Formula  Symmetry  Theory  Calculated direct bandgap Eg,dir (G0W0 with SOC) [eV]  Calculated difference between the direct and fundamental band gaps (G0W0+SOC) [eV]
Al₅O₆(AsO₄)  P2/m  G0W0@r2SCAN (with r2SCAN's spin-orbit coupling added)  6.96  0.00
ordered Mg₀.₅Hg₀.₅Te  I-42d  G0W0@r2SCAN (with r2SCAN's spin-orbit coupling added)  1.68  0.00
SeS (selenium monosulfide)  R-3  G0W0@r2SCAN (with r2SCAN's spin-orbit coupling added)  2.98  0.00
Y₂Th₄SnSe₁₂  C2/m  G0W0@r2SCAN (with r2SCAN's spin-orbit coupling added)  3.12  0.15
Ba₄V₂O₈Te  R-3m  G0W0@r2SCAN (with r2SCAN's spin-orbit coupling added)  3.77  0.00
SnS (stannous sulfide)  P6₃mc  G0W0@r2SCAN (with r2SCAN's spin-orbit coupling added)  1.77  1.08
Ba₂In₂Ta₂O₉  P-3m1  G0W0@r2SCAN (with r2SCAN's spin-orbit coupling added)  3.63  0.23
Ga₅As₃S₃  Pmm2  G0W0@r2SCAN (with r2SCAN's spin-orbit coupling added)  1.94  0.00